r2SCAN gives the point defect Na_Ti in MoSi2-type PdTi₂ (space group #139) (1 in 18) an average DOS within approximately ±0.4 eV of the Fermi level of 0.799 states/eV per atom.

r2SCAN predicts that AlB2-type yttrium diboride has an average DOS within approximately ±0.4 eV of the Fermi level of 0.288 states/eV per atom.

r2SCAN+SOC gives the neutral point defect V_Y in tetragonal Au₂InY₂ (space group #127) (30-atom cell) an average DOS within approximately ±0.4 eV of the Fermi level of 0.569 states/eV per atom.

r2SCAN predicts that the point defect Sn_Ge (4-fold site) in orthorhombic Au₄Ge₃MgSr₂ (space group #21) (1 in 9) has an average DOS within approximately ±0.4 eV of the Fermi level of 0.388 states/eV per atom.